| compound | space group | case | measured | method | formation energy [eV/atom] |
|---|---|---|---|---|---|
| Au3Cs3Sb2 | No. 166 | - | - | DFT-PBE | -0.50 |
| Al5RhY3 | No. 189 | - | - | DFT-r2SCAN | -0.71 |
| SbCl5 (antimony pentachloride) | No. 194 | - | - | HSEsol | -0.73 |
| NaO4 | No. 12 | - | - | DFT-r2SCAN | -0.54 |
| Fe2CdSiN4 | No. 31 | - | - | DFT-r2SCAN | -0.39 |
| MnLi4O3 | No. 119 | - | - | DFT-r2SCAN | -1.95 |
| TlI | Fm-3m | - | TlI (Cmcm): formation enthalpy = -123.8 kJ/mol (298 K) | r2SCAN+rVV10 | -0.70 |
| beta-molybdenum monoboride | No. 63 | - | MoB (phase not stated): formation enthalpy = -21 kcal/mol (298 K) | DFT-r2SCAN | -0.51 |
| KBrF2 | No. 166 | - | - | DFT-PBE | -1.78 |
| BiPdRhLu | No. 216 | - | - | DFT-r2SCAN | -0.63 |
| Rb2IrTe2 | Immm | - | - | DFT-r2SCAN | -0.67 |
| Pt5Cu4As | P-1 | - | - | DFT-r2SCAN | -0.20 |
| FeV2B6 | No. 191 | NM calculation | - | DFT-PBE | -0.53 |
| K7Rb3S5 | No. 5 | - | - | DFT-r2SCAN | -1.24 |
| Bi2Se2S | Pnma | - | - | r2SCAN+D4 | -0.43 |
| CoNi4O5 | No. 87 | - | - | r2SCAN+U | -1.23 |